cubic PtCd<sub>2</sub> in Fm-3m; GGA-PBEsol; density: 11.06 g/cm³; mean distance to the nearest neighbour: 2.736 Å; lattice constant a: 6.318 Å; mean distance from the Cd site to its 4 nearest neighbours: 2.736 Å